{"formula": "cubic Zn₃MgSe₄", "sg": "P4̄3m, #215", "case": "Nb dopant on a Zn site, an ordered alloy", "xc": "r²SCAN", "remark": "the spin is unsure", "unpaired electron count at charge +3": 0.0, "unpaired electron count at charge +2": 1, "unpaired electron count at charge +1": 2, "unpaired electron count at charge 0": 3, "local magnetic moment on the Nb atom in charge state +2, within its PAW sphere [Bohr magnetons]": 0.76, "local magnetic moment on the Nb atom in charge state +1, within its PAW sphere [Bohr magnetons]": 1.45}
{"formula": "polar orthorhombic hafnia", "sg": "Pca2₁, #29", "case": "F dopant on an O site next to a N dopant on an O site, charge -1, spin 1/2, on the O site with 3 Hf at a mean 2.10 Å and the O site with 4 Hf at a mean 2.18 Å, about C1 symmetry, nucleus: Hf with 7 O at 2.06 to 2.25 Å, 3.15 Å from the atom with the most spin", "xc": "HSE", "remark": "hardly checked against measurements for such a metal; this charge is never the stable one; the electron may be partly the host's own; the orbital term is left out, and may be large; the isotropic part lacks core polarization", "¹⁷⁷Hf isotropic hyperfine parameter a_iso [MHz]": -5.40, "¹⁷⁷Hf anisotropic hyperfine parameter b (A∥ = a + 2b) [MHz]": 8.49}
{"formula": "gaseous YCl3(py)", "case": "name: trichloro(pyridine)yttrium", "xc": "binary-encounter-Bethe (BEB) theory on Hartree-Fock orbitals with an ωB97M-V threshold", "remark": "not checked against measurements", "electron-impact ionisation rate coefficient for Maxwellian electrons at kT = 2 eV [m³/s]": 4.7e-16, "electron-impact ionisation rate coefficient for Maxwellian electrons at kT = 3 eV [m³/s]": 4.4e-15, "electron-impact ionisation rate coefficient for Maxwellian electrons at kT = 5 eV [m³/s]": 3.1e-14, "electron-impact ionisation rate coefficient for Maxwellian electrons at kT = 10 eV [m³/s]": 1.7e-13}
{"formula": "LiNbO3-type lithium tantalate", "case": "As at an interstitial site", "xc": "DD-RSH-CAM", "remark": "the guest may have taken a host atom's site", "nearest-neighbour As–O distance, charge state +5 [angstrom]": 1.80}
{"formula": "ZnInGaO4", "sg": "R3m", "case": "Sn on Ga's site, ordered model, charge +1, no free-carrier scattering, 1e20 defects/cm³", "xc": "r2SCAN + T-matrix and Boltzmann transport", "remark": "this method missed its lab check on dopants that give free carriers; the defect's scattering is probably a little low; the real, disordered material conducts heat much less well", "lattice contribution to the thermal conductivity in the c direction at room temperature [W m⁻¹ K⁻¹]": 16.6}
{"formula": "substitutional In at the Zr site 1.1 Å below the Si-terminated ZrSi₂(021) surface", "case": "axes c < a < b, In relaxes off the site", "xc": "r2SCAN+rVV10 on rescaled rev-vdW-DF2 geometries", "remark": "the same calculation in rev-vdW-DF2 missed its lab check on pure metals", "substitutional impurity formation energy (μ_In set by gaseous InH₃ minus 3/2 H₂, μ_Zr by bulk solid Zr) [eV]": 0.83}
{"formula": "a-InGaZnO (In:Ga:Zn = 10:1:1)", "case": "O atom (neighbours In at 2.09 Å (which has 5 O), In at 2.22 Å (6 O), In at 2.24 Å (6 O), In at 2.25 Å (6 O)), defect-free, quenched sample 5", "xc": "HSE06 ΔSCF on r2SCAN geometries", "remark": "not checked against measurements; a learned potential made the glass", "O 1s core-level binding energy shift relative to the O average in the defect-free film [eV]": 0.13}
{"formula": "h-boron nitride", "case": "C dopant on a B site next to a B vacancy, at the measured lattice, charge -1, spin 1/2, about Cs symmetry, nucleus: B with 3 N at 1.39 to 1.50 Å, 1.39 Å from the atom with the most spin", "xc": "HSE", "remark": "in a test radical the isotropic part was over 25% off the all-electron value", "isotropic hyperfine parameter a for ¹¹B [MHz]": 5.07, "b(¹¹B) (A∥ = a + 2b) [MHz]": 5.37}
{"formula": "Al substituting for Ti at the Σ3 (112)[1-10] symmetric tilt grain boundary in rock-salt TiN", "case": "substituting for Ti 1.8 Å from the boundary plane, one solute atom per 0.88 nm²", "xc": "r²SCAN", "remark": "not checked against measurements", "energy change on moving the solute from a substitutional site in bulk TiN to the segregation site [eV]": 0.19}
{"formula": "clean (110) surface of tungsten", "case": "N atom (in H3N2; bonded to 2 H and N, and to W of the surface) of the adsorbed product of the step N2H4 → NHNH2* + H* (N2H4 dissociates at a bond to H), coverage 0.88 per nm²", "xc": "RPBE ΔSCF on r2SCAN+rVV10 geometries", "remark": "not checked against measurements; the product may have lower forms", "N 1s binding energy shift with respect to N bound to 2 H and another N in gaseous N₂H₄ (adsorbate-free surface's work function added) [eV]": -0.63}
{"formula": "reaction Co(EtCp)2* → Co(cyclo[C(CHCH3)CHCHCHCH])(EtCp)* + H* on Si-terminated CoSi2(111) precovered with 4.0 CH3 per nm²", "case": "1.49 nm² cell", "xc": "optB88-vdW//rev-vdW-DF2", "remark": "the same calculation in rev-vdW-DF2 missed its lab check on clean surfaces' barriers; includes a transfer of charge that depends on the cell, and is probably overstated", "energy barrier for the surface reaction from the adsorbed initial state [eV]": 1.19}
{"formula": "Nb on Ta's site in amorphous TaC", "case": "mean over sites", "xc": "PBEsol on r2SCAN geometries", "remark": "not checked against measurements; a learned potential made the glass; sites were chosen for an easy hop of the host's atom", "E_b(solute–V_Ta), neighbouring pair, positive for attraction [eV]": -0.02, "migration barrier into a neighboring Ta vacancy [eV]": 1.39, "relative activation energy for vacancy hopping vs Ta (barrier difference less binding) [eV]": -0.08}
{"formula": "indium zinc oxide (amorphous, 2 In per 1 Zn)", "case": "Zn atom (bonded to 4 O; to 5 O without the defect; 2.23 Å from the defect) at an O vacancy with one H 4.4 Å away (charge -1; as H on metal; the missing O was bonded to 2 In and 2 Zn; the metals nearest to the vacant site are In at 1.8 Å, In at 2.0 Å, Zn at 2.2 Å, Zn at 3.2 Å and In at 3.5 Å)", "xc": "HSE06 on r2SCAN geometries", "remark": "such values missed their lab check; a learned potential made the glass; the structure isn't a minimum in HSE06; it may ionize in a larger cell; metals trap two of the electrons, and in HSE06 such forms are almost never as stable as charge +1", "nuclear quadrupole coupling constant C_Q of ⁶⁷Zn [MHz]": 47.6}
{"formula": "reaction N2H4* → 2 NH2* on Ru(0001) precovered with 1.3 cod per nm²", "case": "1.59 nm² cell, cod: 1,5-cyclooctadiene", "xc": "optB88-vdW//rev-vdW-DF2", "remark": "the same calculation in rev-vdW-DF2 missed its lab check on clean surfaces' barriers", "energy barrier for the surface reaction from the adsorbed initial state [eV]": 0.22, "reverse E_a relative to isolated adsorbed products [eV]": 2.10}
{"formula": "rutile SnO₂(110) hydroxylated to 4.7 terminal OH and 4.7 bridging OH per nm²", "case": "surface O atom (bonded to H and Sn, and to Ga of the adsorbate; donating an H bond to O; 0.1 Å above the adsorbate-free surface's top heavy atom) beside the adsorbed product of the step O-H* + GaMe3 → O-GaMe2* + CH4, coverage 0.78 per nm²", "xc": "PBEsol ΔSCF on r2SCAN+rVV10 geometries", "remark": "its lab check passed, but had no case like this; the product may have lower forms", "O 1s binding energy (referenced to the vacuum level of the adsorbate-free surface, calibrated to one measured line) [eV]": 537.14, "O 1s binding energy shift relative to the substrate peak [eV]": 1.19}
{"formula": "HZO (HfZrO₄)", "sg": "Pc, #7", "case": "Sr dopant on a Hf site next to a Ti dopant on a Hf site, an ordered alloy, in its lowest form at each charge", "xc": "r²SCAN", "remark": "not checked against measurements", "algebraically smallest eigenvalue of P_ij, the elastic dipole tensor, in the -2 charge state with E_F at the valence-band edge (positive if the crystal expands) [eV]": 11.0, "intermediate principal component of the defect elastic dipole in charge state -2, Fermi energy at the valence-band maximum, positive for a defect that expands the host [eV]": 14.8, "maximum eigenvalue of the elastic dipole tensor P_ij for q = -2 and E_F = E_VBM (positive = expansive) [eV]": 23.2}
{"formula": "GaAlAs2 (P-4m2) with C on 3.12% of the Ga sites (3.4×10²⁰ cm⁻³)", "case": "ordered alloy, periodic array of neutral dopants, at the undoped r2SCAN lattice, no spin-orbit coupling", "xc": "TASK on r2SCAN geometries", "remark": "not checked against measurements", "theoretical average position of the spin-minority impurity-derived gap band with respect to the valence band top [eV]": 1.45, "theoretical minimum energy E_min of the impurity-derived minority-spin gap states (vs. VBM) [eV]": 1.07, "theoretical in-gap IB maximum, E_max − E_v (minority spin) [eV]": 1.56, "occupation of the minority-spin impurity band in the band gap [%]": 26, "dopant (C) contribution to the spin-minority defect band in the gap [%]": 22, "contribution of the atoms neighboring C to the minority-spin in-gap impurity band [%]": 37}
{"formula": "Ga₂O₃ (amorphous)", "case": "Ga atom (bonded to 4 O; 3.05 Å from the defect) at interstitial H (charge -1; as H on metal; nearest metals Ga at 1.6 Å, Ga at 2.3 Å, Ga at 3.0 Å, Ga at 3.1 Å and Ga at 3.2 Å)", "xc": "LAK on r2SCAN geometries", "remark": "such values missed their lab check; a learned potential made the glass; usually not the lowest form at this charge", "⁷¹Ga quadrupole coupling constant (C_Q) [MHz]": 21.0}
{"formula": "Mo", "sg": "Im-3m", "case": "ordered alloy with Te on 1 of 16 Mo sites, neutral Mo15Te cell of symmetry Pm-3m, in tension along [100], other stresses relaxed", "xc": "r²SCAN", "deformation energy ΔE at 1% strain in tension [meV/atom]": 1.5, "deformation energy ΔE at 2.5% strain in tension [meV/atom]": 9.0, "deformation energy ΔE at 5% strain in tension [meV/atom]": 33.9, "deformation energy ΔE at 7.5% strain in tension [meV/atom]": 71.6, "deformation energy ΔE at 10% strain in tension [meV/atom]": 118.8, "deformation energy ΔE at 12.5% strain in tension [meV/atom]": 171.4}
{"formula": "layered hexagonal (held flat) GaN with Zn on 16.7% of the cation sites and Ti on 16.7% of the cation sites", "case": "clamped to the wurtzite phase's (0001) plane at +2% biaxial strain, one quasi-random Ga32Zn8Ti8N48 cell", "xc": "r2SCAN+rVV10", "volume/cation [Å^3]": 22.05, "unit-cell c/a ratio": 1.452, "average in-plane stress (positive = tensile, negative = compressive) [GPa]": -9.3}
{"formula": "ferroelectric o-phase (Pca21) Hf₀.₅Zr₀.₅O₂ (111) layer between two grounded Ru (0001) contacts", "case": "6 cation planes thick, ordered alloy, hcp Ru strained to fit the film, abrupt single-domain model, polarization counted from cubic fluorite, polarized from bottom to top, with one added O atom just above cation plane 4 from the bottom (by its place in the cubic fluorite), one per 45 Å², neutral cell, planes counted from the interface that the polarization points away from", "xc": "r2SCAN+rVV10", "remark": "not checked against measurements; the added atom left the layer that it was put in", "out-of-plane polar cation–anion displacement δ_z in cation plane 1 [angstrom]": 0.17, "out-of-plane polar cation–anion displacement δ_z in cation plane 2 [angstrom]": 0.20, "out-of-plane polar cation–anion displacement δ_z in cation plane 3 [angstrom]": 0.19, "out-of-plane polar cation–anion displacement δ_z in cation plane 4 [angstrom]": 0.20, "out-of-plane polar cation–anion displacement δ_z in cation plane 5 [angstrom]": 0.19, "out-of-plane polar cation–anion displacement δ_z in cation plane 6 [angstrom]": 0.22}
{"formula": "reaction Rh(Me-amd)(CO)2* → Rh(CO)2* + Me-amd* on Rh(111) precovered with 23.5 B per nm²", "case": "1.57 nm² cell, Me-amd: N,N'-dimethylacetamidinate", "xc": "rev-vdW-DF2", "remark": "the layer has a lower arrangement that the search missed; the surface itself rearranges; the search may have missed a lower arrangement of the layer; DFT didn't follow the whole path", "length of the breaking Rh-N bond in the transition state [angstrom]": 2.22, "magnitude of the imaginary frequency at the transition state in the rigid-slab approximation [cm⁻¹]": 17, "q_Bader(ads) at the TS [e]": -2.23, "ZPVE correction to the forward barrier height [eV]": -0.01}
{"formula": "Si diffusion along the Σ5 (001) twist grain boundary in fcc Ir", "xc": "GGA-PBEsol", "remark": "the same calculation in r2SCAN missed its lab check", "migration barrier of the Si_Ir–V_Ir complex in the [310] direction [eV]": 1.15, "migration barrier of the Si_Ir–V_Ir complex in the [1̄30] direction [eV]": 1.15}
{"formula": "reaction Ru(chd)(CO)3* → Ru(CO)3* + chd* on Al-terminated RuAl(100) precovered with 6.2 CH3 per nm²", "case": "1.61 nm² cell, chd: 1,3-cyclohexadiene", "xc": "rev-vdW-DF2", "remark": "DFT didn't follow the whole path", "length of the breaking Ru-C bond in the transition state [angstrom]": 2.96, "magnitude of the imaginary frequency at the transition state in the rigid-slab approximation [cm⁻¹]": 126, "q_Bader(ads) at the TS [e]": -1.60, "ZPVE correction to the forward barrier height [eV]": -0.09}
{"formula": "F diffusion along the coincidence interface of Rh(111) with bcc Ta(110)", "case": "matched at 6:5 surface cells, rotated by 19.5°, Ta strained by -0.4% and -2.4%", "xc": "GGA-PBEsol", "remark": "the same calculation in r2SCAN missed its lab check; an idealized interface; metastable, as the host can rebuild around the defect; may depend on the cell's width", "migration barrier of the F_Rh–V_Rh complex in the [1̄01] direction [eV]": 1.41}
{"formula": "SiH₃CH₃* → SiH₂CH₃* + H* step on Ni-terminated δ-Ni₂Si(100), indexed with b < a < c, at an Cl precoverage of 5.7 nm⁻²", "case": "1.05 nm² cell", "xc": "harmonic transition-state theory on optB88-vdW//rev-vdW-DF2", "remark": "the same calculation in rev-vdW-DF2 missed its lab check on clean surfaces' barriers; the layer rearranges into a higher form than its reference, and a lower one may exist; the saddle is mainly another motion than the bond's breaking", "base-10 logarithm of the per-site reverse rate constant in s⁻¹ at 300 °C and unit coverages": 8.3}
{"formula": "gallium(III) nitride (GaN)", "case": "B dopant on a Ga site next to a Fe dopant on a Ga site, charge -1, spin 2, about C1 symmetry, nucleus: Ga with 4 N at 1.92 to 1.96 Å, 3.18 Å from the atom with the most spin", "xc": "r2SCAN on HSE06 geometries", "⁶⁹Ga quadrupolar coupling constant C_Q [MHz]": -7.82, "net unpaired spin inside the atomic Voronoi polyhedron [electrons]": 0.007}
{"formula": "AlH(CH₃)₂ on the Al/Sc-terminated (111) surface of Al₃Sc at an initial N(CH₃)₂ coverage of 4.3 nm⁻²", "case": "1.16 nm² cell", "xc": "rev-vdW-DF2", "remark": "this method missed its lab check on clean surfaces; an adsorbed state may be short-lived; it binds differently on the clean surface", "coverage-induced change in adsorption energy from the clean surface (positive if weaker) [eV]": 0.07}
{"formula": "cubic carbon (C)", "sg": "Fd3̄m, #227", "case": "substitutional Ge next to substitutional O, charge -1, spin 1/2, about C1 symmetry, nucleus: C with 3 C at 1.47 to 1.55 Å and 1 Ge at 2.24 Å, 2.94 Å from the atom with the most spin", "xc": "HSE", "¹³C hyperfine A-tensor eigenvalue closest to zero [MHz]": 25.1, "principal ¹³C hyperfine coupling constant of intermediate magnitude [MHz]": 25.5, "A(¹³C) principal value (largest in magnitude) [MHz]": 40.0, "core-polarization correction to the ¹³C Fermi-contact hyperfine coupling [MHz]": -4.82}
{"formula": "reaction [Cu(NO₃)(H₂O)₅]⁺ ⇌ [Cu(NO₃)(OH)(H₂O)₃] + H₂O + H⁺ in aqueous solution", "case": "ligand, in any protonation state: nitrate", "xc": "ωB97M-V/SMD//B3LYP-D4 with 12 explicit outer waters", "remark": "this method missed its lab check; the method's mean absolute error on like measurements is 1.6 log units", "dissociation constant (pKa, 25 °C)": 4.2, "standard molar Gibbs energy of reaction at 25 °C [kJ mol⁻¹]": 24.3}
{"formula": "[Ce(C₂H₆O₇P₂)(OH)(H₂O)₅]⁺(aq)", "case": "dodecahedral, singlet, ligand bound by 2 phosphoryl O, protonated at alcohol O and phosphoryl O ×2; ligand, in any protonation state: 1-hydroxyethane-1,1-diphosphonate", "xc": "ωB97M-V/SMD//B3LYP-D4 with no outer waters", "IAO net charge q(Ce) [e]": 1.38, "ligand IAO charge, 1-hydroxyethane-1,1-diphosphonate [e]": -1.10, "average IAO charge per water ligand [e]": 0.19, "IAO charge on the hydroxide ligand [e]": -0.22, "IAO charge on the most positive H [e]": 0.435}
{"formula": "clean (111) surface of copper", "case": "surface Cu atom (bonded to 9 Cu, and to N of the adsorbate; 0.2 Å above the adsorbate-free surface's top heavy atom; one of 3 alike) beside reacted Sn(NMe2)4 (split into C6H18N3Sn (on Cu) and C2H6N (on Cu)), coverage 0.67 per nm²", "xc": "PBEsol ΔSCF on r2SCAN+rVV10 geometries", "remark": "its lab check passed, but had no case like this; other products may be lower", "BE(Cu 2p3/2) relative to the Fermi edge with single-line experimental calibration [eV]": 932.48, "Cu 2p3/2 binding energy shift relative to the substrate peak [eV]": -0.33}